Calculated properties

## a-InGaZnO4 (cooling rate 270 K/ps), In atom (bonded to 5 O; 3.77 Å from the defect) at an O vacancy with one H 2.3 Å away (charge -1; as H on metal; the missing O was bonded to 2 In and 2 Zn; the metals nearest to the vacant site are Zn at 1.6 Å, In at 1.8 Å, Zn at 1.9 Å, In at 2.3 Å and Ga at 3.4 Å)
LAK on r2SCAN geometries results
remark: such values missed their lab check, which had only other elements; a learned potential made the glass; it may ionize in a larger cell; metals trap two of the electrons, and in HSE06 such forms are almost never as stable as charge +1; the sign means little, as η is near 1
quadrupole coupling C_Q of ¹¹⁵In: -262 MHz

## P42/nmc tetragonal Hf0.5Zr0.5O2, Na on 6.25% of cation sites, compensating O vacancies on 4.69% of O sites, stress-free, one quasi-random Hf15Zr15Na2O61 cell
HSE06 on r2SCAN+rVV10 geometries results
remark: not checked against measurements; the tetragonal cell is distorted, and is tetragonal only on average
calculated band gap (counting any defect levels): 5.55 eV

## single oxygen vacancy with an added NH unit near the amorphous Al2O3/amorphous InGaZnO4 heterointerface, 0.2 Å into the amorphous InGaZnO4 from interface 1
DFT-r2SCAN results
remark: one site in one model; shallow levels aren't counted; the passivant doesn't stay bonded at the defect; the defect moves or rebonds away from this site; includes a wider rearrangement of the stack; a more oxidized form may be more stable
stable charge with the Fermi level at the VBM of amorphous InGaZnO4: 6 e

## single Nb adatom on suspended graphene containing a divacancy with its 4 edge atoms alternately replaced by N and O
RPBE on r2SCAN+rVV10 geometries results
remark: not checked against measurements; leaving the opening costs more
barrier to pass through the sheet from its deepest site: 2.94 eV